hexagonal lanthanum oxide (P-3m1), Ge_La, M_tot = 1 μ_B at q = -2, M_tot = 0 μ_B at q = -3 by DD-r²SCAN (remark: one charge is never the lowest (negative U); it has rearranged away from the named sites; the host also self-traps holes; such values missed their lab check) → full width at half maximum of the emission band at 0 K for hole capture at charge -3 0.41 eV
monoclinic hafnium oxide, Ta_Hf-N_i pair, charge -3, spin 1/2, about C1 symmetry, nucleus: O with 1 Ta at 2.00 Å and 2 Hf at 2.03 Å, 2.0 Å from the atom with the most spin by DFT-HSE06 → a_iso(¹⁷O) -0.36 MHz, A_dip(¹⁷O) (A∥ = A_iso + 2A_dip) -3.70 MHz, ¹⁷O NQCC 2.11 MHz, η 0.72, Voronoi spin population of the atom 0.035 electrons, p contribution to the site's PAW-sphere spin magnetisation 0.007 electrons
Ia-3 phase of In2O3 with yttrium incorporated at 1.56% of its indium sites (4.8×10²⁰ dopants per cm³), dopants: neutral and periodic, site neighbors: 6 O, lattice: undoped r2SCAN, site symmetry: 2, SOC: off by LAK on r²SCAN geometries (remark: not checked against measurements; another form is close in energy, and other methods may prefer it) → doped-to-undoped conduction band velocity ratio at the filling level for one electron per dopant, corrected for supercell band folding 0.99, unfolded CB spectral weight at E_F assuming 1 e⁻ per dopant 98 %, contribution of yttrium orbitals to the conduction band at the hypothetical Fermi surface for one electron per dopant 0.3 %, fraction of the conduction band on the replaced host atom prior to doping, at the filling level for one electron per dopant 0.9 %
t-ZrO2 (P42/nmc) doped with N and H at 1.56% and 1.56% of the anion positions, respectively, Zr32O62NH supercell, zero stress by r²SCAN+rVV10 (remark: this method missed its lab check) → relative energy (polar Pca2_1 phase = 0) 25.1 meV per formula unit
Bi diffusion along the Σ11 (113)[1-10] symmetric tilt grain boundary in fcc Cu by DFT-PBEsol (remark: the same calculation in r2SCAN missed its lab check) → substitutional bismuth energy relative to the most stable bismuth state there 0.00 eV, energy of the Bi_Cu–v_Cu pair above the most favourable Bi configuration there 0.04 eV
amorphous phase of Ta3N5, reaction Ta-N + CH3OH → Ta-OCH3 + H-N of one molecule with one Ta-N bond, breaking one 1.98 Å bond, chosen for its low saddle-point energy, between an attacked Ta with 5 N ligands and a leaving N linking 3 Ta at 95° and 159° to the bond by PBE0-D3(BJ) on r²SCAN+rVV10 geometries (remark: barely checked against measurements; a learned potential made the glass; other bonds change too; probably about 0.2 eV too low, to judge by coupled cluster on molecules; the search is unsure in glasses with a metal; the attacked bond doesn't fully break) → ΔE‡ (relative to the separated gas molecule and glass) 0.86 eV
α-cristobalite SiO2(101) terminated by 4.9 non-geminal single silanol groups per nm², reaction O-Sb(OEt)2* + Sb(SiMe3)3 → O-Sb(OEt)(Sb(SiMe3)2)* + SiMe3(OEt) (ligand swap with a co-reactant; following O-H* + Sb(OEt)3 → O-Sb(OEt)2* + EtOH; the grafted Sb is bonded to one O of the surface), in-plane supercell area 1.63 nm² by r²SCAN+rVV10 (remark: not checked against measurements; includes a rearrangement after desorption) → E_des (product) -0.15 eV
RuO4 adsorbed on hydroxylated rutile SnO2(110), with 4.7 terminal OH and 4.7 bridging OH per nm², coverage 0.78 per nm², intact by r²SCAN+rVV10 → slab deformation energy 0.02 eV, energy cost of distorting the adsorbate from its free geometry to its adsorbed geometry 0.01 eV, E_int between the deformed adsorbate and surface -0.52 eV, nonlocal dispersion contribution to the adsorption energy -0.29 eV, adsorption-induced change in zero-point energy 0.02 eV, highest normal-mode wavenumber of the adsorbate in the harmonic approximation 983 cm^-1
an extra Ni atom in amorphous Y2O3, charge 0, mean over cells' lowest sites by DFT-r2SCAN (remark: this method missed its lab check; a learned potential made the glass) → distance between Ni and the closest atom 1.85 Å
2H-molybdenum disulfide (P63/mmc), C_S-P_S pair, 2H polytype, at the measured lattice, charge -1, C3v symmetry, local vibrational mode: the 2nd highest of 2 by DFT-r2SCAN → fraction of the mode's kinetic energy localized on the defect's C atom 0.75, squared amplitude of the normalized mass-weighted eigenvector on a Mo atom 2.01 Å from the defect C, largest of 3 such values 0.05, 2nd largest fractional contribution to the mode kinetic energy among the 3 Mo neighbours 2.01 Å away from the C of the defect 0.05, 3rd highest kinetic energy distribution (KED) fraction among the 3 molybdenum atoms 2.01 Å from the defect's carbon 0.05, fraction of the mode's kinetic energy localized on the defect's P atom 0.04, vibration angle of the defect's C atom with respect to the c-axis 1 degrees
Si32P4O74 model of phosphosilicate glass with one phosphorus atom per eight silicon atoms, reaction P-O + CH3OH → P-OCH3 + H-O of one molecule with one P-O bond, post-reaction structure for one representative 1.56 Å bond, target P linked to 4 O, leaving-group O linked to 1 P and 1 Si at 144° to that bond by r²SCAN+rVV10 (remark: the glass is a bond-switching model) → q_Bader(attacked P) 3.77 e, net atomic charge of the leaving O from Bader analysis -1.50 e, net Bader charge on the reacting molecule's O -1.37 e, atoms-in-molecules (AIM) net charge of the transferred hydrogen 0.68 e
non-crystalline InGaZnO4 formed by cooling at 3 kelvin per picosecond, O atom (bonded to 4 Zn; 3.46 Å from the defect) at an O vacancy holding one H (charge -1; as H on metal; the missing O was bonded to 2 In and 1 Zn; nearest metals In at 1.8 Å, In at 1.9 Å, Zn at 2.2 Å, Ga at 3.3 Å and Zn at 3.5 Å) by LAK on r²SCAN geometries (remark: such values missed their lab check; a learned potential made the glass; it may ionize in a larger cell; metals trap two of the electrons, and in HSE06 such forms are almost never as stable as charge +1) → ¹⁷O quadrupolar coupling constant C_Q -1.42 MHz
cubic SrTiO3 (Pm-3m) with Ge on 3.7% of the Ti sites (6.2×10²⁰ cm⁻³), periodic array of neutral dopants, at the undoped r2SCAN lattice, no spin-orbit coupling by DFT-r2SCAN (remark: not checked against measurements) → doped-to-undoped conduction band velocity ratio at the filling level for one electron per dopant, corrected for supercell band folding 1, unfolded CB spectral weight at E_F assuming 1 e⁻ per dopant 82 %, contribution of germanium orbitals to the conduction band at the hypothetical Fermi surface for one electron per dopant 0.0 %, fraction of the conduction band on the replaced host atom prior to doping, at the filling level for one electron per dopant 3.6 %
LiTaO3 (R3c), cleavage through a sheet of interstitial H in the (01-12) plane, LiNbO3-type structure, 7.12 H per nm² or 2 per primitive cell of the plane, neutral cell, cut between atomic planes 1.03 Å apart, with Li outermost on one side and O on the other by HSE06 on r²SCAN geometries (remark: not checked against measurements; may depend on the slab's thickness) → change in relaxed ideal work of fracture per H atom (energy at the new surface minus that in the bulk, negative if embrittling) -1.17 eV, relative shift of the relaxed separation work from the pure-crystal value -68.6 %, relaxed cleavage energy (sum over both faces) 0.610 J/m²
bixbyite indium oxide (Ia-3), Mg_In-Mg_In pair, charge -1, spin 1/2, on the In site with 6 O at a mean 2.18 Å and the In site with 6 O at a mean 2.19 Å, about C1 symmetry, nucleus: O with 2 Mg at 2.10 to 2.26 Å and 1 In at 2.27 Å, with the most spin by DFT-HSE06 (remark: this charge is never the stable one) → principal component of A(¹⁷O) with the smallest absolute value 73.5 MHz, ¹⁷O HFC principal value A_ii (second largest in magnitude) 76.6 MHz, ¹⁷O principal hyperfine coupling constant (largest in magnitude) -286 MHz, core-polarization contribution to the ¹⁷O isotropic hyperfine coupling constant 103 MHz
silicon (Fd-3m), substitutional Cd on the Si site at the interstitial-type Frank partial dislocation, Burgers vector 1/3⟨111⟩, line along ⟨110⟩, fault plane (111), core structure: 5/7 ring, with every atom fourfold, one defect per 15.4 Å of line by DFT-r2SCAN (remark: this method missed its lab check) → binding energy to the dislocation (positive = attractive) for a mid-gap Fermi level, charge state 0 at the core and -1 in the bulk 2.32 eV, dislocation binding energy of the defect with charge 0, positive if attractive 2.41 eV
hydroxylated α-phase Al2O3(0001) at 15.3 bridging OH per nm², reaction O-ZnEt* + H2O → O-Zn(OH)* + C2H6 (co-reactant's ligand exchange; following O-H* + ZnEt2 → O-ZnEt* + C2H6; the grafted Zn is bonded to one O and two OH of the surface), A_cell = 1.37 nm² by r²SCAN+rVV10 (remark: the reference surface relaxed to a lower form) → slab HOMO energy vs. vacuum before reaction -5.74 eV, position of the initial slab's lowest empty electronic state relative to E_vac -0.91 eV, Δμ_z per cell at the TS relative to the surface before reaction (z along the outward normal) -0.02 e Å
initially bare diamond(100), with symmetric dimers (2×1), after adsorbing 1.0 HF per nm², 1.01 nm² slab cell by rev-vdW-DF2//r²SCAN+rVV10 (remark: r2SCAN+rVV10 missed its lab check on level shifts; r2SCAN+rVV10's magnetism here may be an artefact) → modification-induced vacuum level shift, measured against the potential deep inside the slab -0.07 eV
amorphous In-Zn mixed oxide with a molar In-to-Zn ratio of 1:1, O atom (neighbours Zn at 1.97 Å (which has 4 O), In at 2.09 Å (4 O), In at 2.16 Å (6 O), Zn at 2.23 Å (4 O); 2.84 Å from the defect) at an O vacancy (charge 0; the missing O was bonded to 3 In; nearest metals In at 2.0 Å, In at 2.3 Å, In at 2.6 Å, Zn at 3.2 Å and Zn at 3.3 Å) by LAK on r²SCAN geometries (remark: such values missed their lab check; a learned potential made the glass; it may ionize in a larger cell) → ¹⁷O quadrupolar coupling constant C_Q 2.94 MHz, quadrupole asymmetry parameter η 0.70
amorphous Ga-Zn oxide (Ga:Zn = 1:2), Zn atom (neighbours O at 1.90 and 1.93 Å; nearest metal Zn at 2.59 Å; 2.83 Å from the defect) at an O vacancy holding one H (charge 0; as H on metal; the missing O was bonded to 1 Ga and 3 Zn; nearest metals Ga at 2.0 Å, Zn at 2.0 Å, Zn at 2.5 Å, Zn at 2.5 Å and Zn at 2.8 Å) by LAK on r²SCAN geometries (remark: not checked against measurements; a learned potential made the glass; the isotropic part lacks core polarization; this form is never the stable one in HSE06) → A_iso(⁶⁷Zn) 351 MHz, smallest-magnitude ⁶⁷Zn A-tensor principal component 339 MHz, ⁶⁷Zn hyperfine principal value (intermediate in magnitude) 343 MHz, zinc-67 principal hyperfine parameter A of largest magnitude 371 MHz
ZrCpCl3 adsorbed on Si-terminated ZrSi2(021) (axes c < a < b) by optB88-vdW//rev-vdW-DF2 (remark: the same calculation in rev-vdW-DF2 missed its lab check) → binding energy to the surface (negative if bound) -1.60 eV, formation energy relative to Zr(s), CH4(g), HCl(g) and H2(g) -1.46 eV
bare Ir(100) following fluorine adsorption, 27.2 × 10¹⁴ cm⁻² F added, 1.18 nm² slab cell by r²SCAN+rVV10 (remark: a rebuilt layer, which a real surface needn't reach; from a provisional projection) → mean ICOHP in the starting surface of the iridium–iridium back bonds that remain intact, surface Ir subsequently bonded to 1 added F -1.45 eV, post-modification mean ICOHP of surviving Ir-Ir back bonds at surface Ir bonded to 1 added F -1.50 eV
monoclinic zirconia, Ge_Zr-Sr_Zr pair, charge -1, spin 1/2, about C1 symmetry, nucleus: O with 1 Ge at 1.85 Å, 1 O at 2.12 Å, 1 Zr at 2.17 Å and 1 Sr at 2.54 Å, 2.12 Å from the atom with the most spin by PBEsol on HSE06 geometries (remark: this charge is never the stable one) → a_iso(¹⁷O) -44.9 MHz, A_dip(¹⁷O) (A∥ = A_iso + 2A_dip) -68.8 MHz, ¹⁷O NQCC 7.18 MHz, Voronoi spin population of the atom 0.441 electrons
Mo-substituted ZnO (P63mc, Zn-site dopant fraction 1.39%, dopant density 5.9×10²⁰ cm⁻³), neutral dopant in a 3m configuration, repeated periodically, cell clamped at the dopant-free r2SCAN lattice, SO coupling ignored by LAK on r²SCAN geometries (remark: not checked against measurements) → computed majority-spin in-gap impurity band centroid above the valence band edge 0.67 eV, computed low-energy edge of the spin-majority impurity band (IB) in the forbidden gap, measured from the VB top 0.66 eV, computed highest energy of the dopant-induced gap band in the majority spin channel with respect to the VBM 0.67 eV, occupation of the spin-up (majority) impurity band in the bandgap 100 %, in-gap IB weight on Mo (majority spin, ↑) 68 %, contribution of the atoms neighboring Mo to the majority-spin in-gap impurity band 20 %
amorphous TiO2, one triplet O2 molecule, at one cell's bottleneck, in a ring of 5 Ti and 5 O atoms, centred 1.63 Å from the nearest atom of the undisturbed glass, closest contact O to O 2.26 Å by r²SCAN+rVV10 (remark: a learned potential made the glass; bonds of the glass change; the search can miss sites where the gas takes an electron or reacts) → jump length across the barrier 5.2 Å, maximum displacement of any glass atom between the initial and final states of the hop 0.6 Å, single-jump E_a from the less stable side (coarser settings) 1.26 eV, energy barrier for that single jump from its lower-energy side at coarser settings 2.26 eV
Pt2Si (I4/mmm), off-center N on Si's site by RPBE (remark: not checked against measurements; only metastable, as the same atoms are lower as a pair) → formation energy relative to the most stable N site in the extreme Pt-rich limit, where a native defect has zero formation energy 0.58 eV
GaF3(01-12) with an extra GaF3 formula unit, ligand transfer F* + SiCl2(CH3)2 → Cl* + SiFCl(CH3)2, which hands Cl to the added Ga atom (originally bonded to 6 F), 2.01 nm² slab cell by r²SCAN+rVV10 (remark: the product has a lower form) → new Cl–Ga bond length in the product 2.41 Å
amorphous In-Zn mixed oxide with a molar In-to-Zn ratio of 1:5, Zn atom (bonded to 4 O; 3.84 Å from the defect) at an O vacancy (charge 0; the missing O was bonded to 2 In and 2 Zn; nearest metals In at 1.7 Å, Zn at 1.9 Å, Zn at 2.1 Å, In at 2.9 Å and Zn at 3.2 Å) by DFT-r2SCAN (remark: such values missed their lab check; a learned potential made the glass; it may ionize in a larger cell) → ⁶⁷Zn quadrupolar coupling constant C_Q 15.0 MHz, quadrupole asymmetry parameter η 0.68
aqueous conversion of [Cd(H3SiO4)(OH)(H2O)4] (distorted octahedral, singlet, ligand bound by 1 O, protonated at O ×3) to [Cd(H3SiO4)(OH)(H2O)3] (trigonal bipyramidal, singlet, ligand bound by 1 O, protonated at O ×3), balanced by liquid water; ligand, in any protonation state: silicate by PBE0-D3(BJ)/SMD//B3LYP-D4 with no outer waters (remark: not checked against measurements) → standard Gibbs energy change (ΔG°, 25 °C) -5.2 kJ/mol
wurtzite GaN (P63mc), Ca on Ga's site, charge 0, spin 1/2, about Cs symmetry, nucleus: N with 4 Ga at 1.93 to 1.96 Å, 2.89 Å from the atom with the most spin, mean of 2 alike by PBEsol on HSE06 geometries → ¹⁴N isotropic hyperfine coupling constant 1.95 MHz, ¹⁴N anisotropic hyperfine constant b (A∥ = a + 2b) 3.05 MHz, C_Q(¹⁴N) 0.28 MHz, Voronoi spin population of the atom 0.057 electrons
the reaction SiI2OH* → SiIOH* + I* on Si-terminated hexagonal MoSi2(10-11) by harmonic transition-state theory on optB88-vdW//rev-vdW-DF2 (remark: the same calculation in rev-vdW-DF2 missed its lab check on barriers; the barrier may be too low, as DFT didn't follow the whole path) → log10 of the rate constant of the forward reaction in s⁻¹ at 200 °C 11.6, log10 of the rate constant of the forward reaction in s⁻¹ at 300 °C 11.8, log10 of the rate constant of the forward reaction in s⁻¹ at 400 °C 12.0
α-PdCl2 (110), reaction PdI2* → Pd vacancy + PdI2(g) at a top Pd atom (originally bonded to 4 Cl), 1.55 nm² slab cell by r²SCAN+rVV10 (remark: not checked against measurements; another spin state is close in energy) → E_des(etch product) 5.27 eV